DFT results

We ran PBEsol on rhombohedral Na2Pb25Se27 (R3m) (far pair) (remark: doubtful) and found that its pairwise interaction energy ΔE_int (positive = repulsive) is 0.521 eV. We ran PBEsol on monoclinic ordered ZnSe0.5Te0.5 (Cm) and found that its atomic volume is 25.0 A^3/atom. We ran HSE06 on the (100) surface of Co2Ni3Al2 (C2/m) (7.5 Å film) (remark: doubtful: it includes the strain energy of another functional's geometry) and found that its surface energy γ is 2.03 J/m2. When the tetragonal ZrTiCu(100) surface (P4/nmm) (7.6 Å film) is calculated with HSE06, the computed VBM–CBM gap is 0.00 eV. We ran HSE06 on the tetragonal Cu5Al2Si(100) surface (I4/mmm) (7.5 Å film) (remark: doubtful: the cells may differ in a second way, such as a distortion that only some of them made, so their differences needn't come from the stated change) and found that its mean density of states in a window of roughly ±0.2 eV centred on EF is 0.234 states/eV per atom. When the (101) surface of MgZr (P4/nmm) (8.7 Å film) is calculated with EAM (force field), the surface energy γ is 1.05 J/m2. We ran MACE-MPA-0 (machine-learned potential) on a neutral gallium vacancy defect (site 4 of 4) in orthorhombic Ga2AlP2As (Pmm2) (24-atom cell, from the pure elements) and found that its defect formation enthalpy ΔHf is 3.74 eV. When orthorhombic Y4AlSe2 (Cmcm) is calculated with PBEsol, the bulk modulus B is 71 GPa. We ran rMS-RPBEl on a neutral niobium-on-molybdenum antisite in cubic ordered NbW0.5Mo0.5 (F-43m) (32-atom cell) and found that its mean density of states in a window of roughly ±0.4 eV centred on EF is 0.710 states/eV per atom. When the (11-20) surface of TiVInC (P63mc) (7.6 Å film) is calculated with BEEF-vdW, the mean density of states in a window of roughly ±0.2 eV centred on EF is 0.703 states/eV per atom. We ran r2SCAN on tetragonal V4CrTe4 (I4/m) and found that its ρ is 6.874 g/cc, its average nearest-neighbor distance is 2.577 Å, its lattice constant a is 9.597 Å, its lattice constant c is 4.019 Å, its mean interatomic distance between vanadium and its 9 nearest neighbouring atoms is 2.690 Å and its mean interatomic distance between chromium and its 9 nearest neighbouring atoms is 2.650 Å. We ran HISS on the tetragonal AuIn8(100) surface (I4/mmm) (9.8 Å film) and found that its mean density of states in a window of roughly ±0.2 eV centred on EF is 0.306 states/eV per atom. We ran PBEsol on the orthorhombic Sr3GeO(001) surface (Pnma) (7.1 Å film) (remark: doubtful: the cell's symmetry or starting geometry may have kept it from a lower structure) and found that its average nearest-neighbor distance is 2.576 Å. We ran HSE06 on orthorhombic CaLa2AgAu5 (Amm2) and found that its formation energy is -0.69 eV atom⁻¹. We ran PBEsol on the orthorhombic V2Rh3(010) surface (Immm) (7.1 Å film) (remark: doubtful: the cells may differ in a second way, such as a distortion that only some of them made, so their differences needn't come from the stated change) and found that its minimum nearest-neighbour distance is 2.355 Å. We ran WC on Ru4Pd2Ni2Si5Ge3 (Cm) and found that its mean density of states in a window of roughly ±0.4 eV centred on EF is 0.348 states/eV per atom.